Calculated properties

crystal & space group & case & theory & remark & result \\
\hline
MgZnO2 & Pmc21 & interstitial Au, an ordered alloy & DD-RSH-CAM & - & r$_{min}$(Au–O), charge state q = +3 1.94 Å; r$_{min}$(Au–O), charge state q = +2 1.95 Å; r$_{min}$(Au–O), charge state q = +1 1.96 Å \\
Zn on Se's site in free-standing monolayer 2H-WSe2 & - & - & hybrid DFT (HSE06) & such values missed their lab check & ε(0/+) − E$_v$ 0.24 eV; E$_c$ − ε(0/+) 1.84 eV; (+1/0) transition level referenced to vacuum -5.24 eV; ε(-/0) − E$_v$ 1.49 eV; E$_c$ − ε(-/0) 0.58 eV; (0/-1) transition level referenced to vacuum -3.98 eV \\
3-atom Pd cluster on α-cristobalite SiO$_2$(101) with 4.9 F per 100 Å² & - & lowest flat-lying form & r2SCAN+rVV10 & the flat form isn't level & shortest Pd-Pd internuclear distance in the cluster 2.44 Å; distance to the nearest surface F atom 2.43 Å; net Bader charge of the cluster 0.09 e; net spin magnetisation of the cluster by Hirshfeld partitioning 0.0 Bohr magnetons; energy to detach the cluster from the support with its shape held frozen (positive if bound) 0.65 eV \\
amorphous indium gallium oxide with an atomic In:Ga ratio of 2:1 & - & O atom (neighbours Ga at 2.00 Å (which has 5 O), In at 2.11 Å (6 O), In at 2.16 Å (6 O), In at 2.21 Å (5 O)), defect-free, quenched sample 7, 1 eV broadening, energy scale calibrated to ZnO's measured peak & LAK with a full core hole on r2SCAN geometries & not checked against measurements; a learned potential made the glass & O K-edge absorption cross section at the 1st of 3 peaks 0.91 Mb; cross section at the 2nd of 3 maxima in the O K-edge NEXAFS 0.68 Mb; absolute height of the 3rd of 3 oxygen K-edge absorption peaks 0.82 Mb \\
amorphous In-Zn oxide (In:Zn = 1:3) & - & Zn atom (bonded to 4 O; 3.50 Å from the defect) at an O vacancy (charge +2; the missing O was bonded to 1 In and 2 Zn; nearest metals Zn at 2.2 Å, In at 2.2 Å, Zn at 2.2 Å, Zn at 2.5 Å and Zn at 2.8 Å) & LAK on r2SCAN geometries & such values missed their lab check; a learned potential made the glass & ⁶⁷Zn NQCC (C_Q) 21.7 MHz \\
excess oxygen atom in a-Ni$_{50}$Zr$_{50}$ & - & mean over cells, most stable site half filled in equilibrium with ideal triplet O2 gas & RPBE on rescaled r2SCAN geometries & not checked against measurements; a site's energy may be too low, if the glass itself settled; a most stable site has a host atom moved to another place, and a lower one may have been missed; a learned potential made the glass & decimal logarithm of the gas-phase pressure in bar at 25 °C -142.6; decimal logarithm of the gas-phase pressure in bar at 100 °C -112.1; decimal logarithm of the gas-phase pressure in bar at 400 °C -58.1 \\
ferroelectric Pca2_1 ZrO$_2$(001) film sandwiched between Zr-terminated ZrN(111) electrodes under short-circuit conditions & - & 8 cation planes thick, rock-salt ZrN strained to fit the film, abrupt single-domain model, polarization counted from cubic fluorite & spin-polarized r2SCAN+rVV10 on geometries relaxed without spin & the same calculation in HSE06 missed its lab check; the electrode is strained by up to 6.2%; a band edge is near the Fermi level in r2SCAN+rVV10, so carriers may spill into the film; electrons in the film probably pin an interface's barrier & electron Schottky barrier height with polarization pointing away from the interface 0.77 eV; electron Schottky barrier height with polarization pointing toward the interface 0.18 eV \\
non-crystalline In–Ga–Zn oxide with [In]:[Ga]:[Zn] = 2:1:3 & - & O atom (bonded to 1 In, 1 Ga and 1 Zn; 2.81 Å from the defect) at interstitial H (charge +1; as a hydroxyl; nearest metals In at 2.7 Å, In at 2.8 Å, Zn at 2.8 Å, Zn at 2.8 Å and Ga at 3.1 Å) & HSE06 on r2SCAN geometries & such values missed their lab check; a learned potential made the glass; includes a lasting rearrangement of the glass & oxygen-17 quadrupolar coupling C_Q 5.65 MHz \\
pristine GaAs(110) & - & surface Ga atom (bonded to 3 As, and to C of the adsorbate; 0.2 Å below the adsorbate-free surface's top heavy atom) beside intact adsorbed AlEt3, coverage 0.74 per nm² & r2SCAN+rVV10 & partly dissociated, with a bond stretched by over 18% & d$_{min}$(Ga–As) 2.47 Å; largest bonded Ga–As distance 2.48 Å; distance from surface Ga to the bonded C atom of the adsorbate 2.07 Å \\
bare MgO(100) surface & - & one impact of a neutral 15 eV Ar atom, incident along the normal, aimed at a point 0.1 Å from the middle of the widest gap between the top atoms, on a line that passes 1.40 Å from O at the top and 1.45 Å from Mg at the top, slab at 0 K & r2SCAN molecular dynamics & not checked against measurements; one trajectory, not a mean & angle between the outgoing direction of the reflected Ar and the surface normal 2 deg; scattering angle of reflected Ar relative to the incident direction 178 deg \\
Ir (iridium) & Fm-3m, no. 225 & (111) cleavage with Ag replacing Ir atoms at the fracture plane, 3.91 Ag per nm² or 1 per 4 primitive cells of the plane, neutral cell, cut between atomic planes 2.22 Å apart & PBEsol on rescaled r2SCAN geometries & the same calculation in r2SCAN missed its lab check & change in relaxed work of separation per Ag atom (bulk-to-surface segregation energy, negative if embrittling) -1.16 eV; relative change in relaxed work of separation with respect to the pure crystal -13.7 % \\
the reaction SiH2Cl2* → SiH2Cl* + Cl* on Ni-terminated δ-Ni2Si(100) (axes b < a < c) precovered with 2.9 CH2CHCH2 per nm² & - & 1.05 nm² cell & rev-vdW-DF2 & this method missed its lab check on clean surfaces' barriers; the layer rearranges into a higher form than its reference, and a lower one may exist & E$_a$ from the adsorbed reactant 1.01 eV; transition-state energy relative to the separately adsorbed products 1.19 eV; transition-state energy referenced to the vapour-phase reactant -0.28 eV; ΔΔE_TS (covered − clean, each vs. gas phase) 1.00 eV \\
NiAl (nickel monoaluminide) & Pm-3m, no. 221 & Be solute, rich limits set by the pure elements or spontaneous vacancies, ignoring other compounds & DFT (r2SCAN) & this method missed its lab check; this route is in doubt & equilibrium activation energy for diffusion by the Ni vacancy mechanism, relative to its most stable site (Ni-rich limit) 5.48 eV; equilibrium activation energy for diffusion by the Al vacancy mechanism, relative to its most stable site (Ni-rich limit) 3.07 eV; equilibrium activation energy for diffusion by the Ni vacancy mechanism, relative to its most stable site (Al-rich limit) 2.59 eV; equilibrium activation energy for diffusion by the Al vacancy mechanism, relative to its most stable site (Al-rich limit) 4.41 eV \\
W$_2$C (ditungsten carbide) & P-31m, no. 162 & Pd$_{\mathrm{i}}$ & PBEsol on r2SCAN geometries & not checked against measurements & dissolution energy of Pd, referenced to bulk Pd 4.16 eV \\
hafnium-doped, cation-deficient AlN, hexagonal BN-like polymorph with planarity enforced, 6.25% dopant and 2.08% compensating vacancies on cation sites & - & clamped to the wurtzite phase's (0001) plane at -3% biaxial strain, one quasi-random Al44Hf3N48 cell & DFT (r2SCAN) & the same calculation in HSE06 missed its lab check & computed E$_g$ (counting any defect levels) 3.39 eV \\
gas-phase dissociative ionization e⁻ + Hf(iPr)(NMe2)3 → Hf(iPr)(NMe2)2⁺ (rearranged) + NMe2 + 2 e⁻ & - & - & B2GP-PLYP-D3(BJ)//ωB97X-D3(BJ) & not checked against measurements & minimum energy thermochemically required for the reaction at 0 K 9.56 eV \\